crystal & space group & system & theory & remark & result \\
\hline
Pr3AsSe2 & P-3m1, trigonal & (01-13) facet & r²SCAN & - & surface energy 0.76 J m-2 \\
intermetallic MgFeCo & Imma, orthorhombic & (121) facet & r²SCAN & - & WF 3.90 eV \\
aluminum selenide (Al2Se5) & C2/m, monoclinic & (001) facet & r2SCAN+rVV10 & perhaps lowered by a distortion & surface energy 0.17 J m-2 \\
silver copper aluminum sulfide (AgCuAl2S4) & I-4, tetragonal & (101) facet & r2SCAN+rVV10 & - & surface energy 0.69 J m-2 \\
intermetallic BaPd2In3 & P6/mmm, hexagonal & - & r²SCAN & - & D_calc 8.03 g/cm3; ΔE vs. competing phases 47 meV per atom; cohesive energy (E_coh) 3.51 eV atom⁻¹; density of states at the Fermi energy 0.58 per eV per atom \\
SrAlSi & P-6m2 & (11-22) surface & PBEsol & - & surface energy 0.89 J m-2 \\
CaNb2O6 & P21/c & (012) surface & r²SCAN & - & ionization potential 6.42 eV \\
Li3Mg4Ni & P4/mmm & (101) surface & r²SCAN & - & surface energy 0.84 J m-2 \\